Calculations on ordered Sn₀.₁₂₅Si₀.₈₇₅C (P3m1) (uniaxial strain ε = -2% along [0001]) with PBEsol yield a unit-cell parameter a of 3.144 angstrom, a unit-cell edge length c of 20.22 angstrom, a calculated density of 3.947 g/cm^3, an average distance from each atom to its closest neighbor of 1.875 angstrom, a shortest center-to-vertex distance in the Si coordination polyhedron of 1.828 angstrom and a maximum first-shell bond length around silicon of 1.911 angstrom.